Simulation summary

| crystal | space group | case | functional | remark | result |
|---|---|---|---|---|---|
| CdCON₂H₄Cl₂ | P1̄, No. 2 | substitutional S impurity at the N site (SN) | DD-RSH-CAM | - | charge-state transition level (+/-) referenced to the VBM 4.69 eV; charge-state transition level (+/-) under the CBM 2.67 eV |
| SI2O6 | C2/c | interstitial H | r2SCAN+rVV10 with HSE06 band edges | - | charge-state transition level (+/-) referenced to the VBM 1.92 eV; charge-state transition level (+/-) under the CBM 1.16 eV |
| bixbyite indium oxide | Ia3̄, No. 206 | Zn–C complex (ZnIn–CO) | hybrid DFT (HSE06) | C_O–Zn_In(+5) may not be converged | charge-state transition level (5+/3+) referenced to the VBM 1.91 eV; charge-state transition level (5+/3+) under the CBM 0.69 eV |
| monoclinic hafnium oxide | P2₁/c, No. 14 | Y–S complex (YHf–SO) | DFT (r2SCAN) | a level of S_O–Y_Hf may be missing | charge-state transition level (3+/+) referenced to the VBM 0.91 eV; charge-state transition level (+/-) referenced to the VBM 1.47 eV |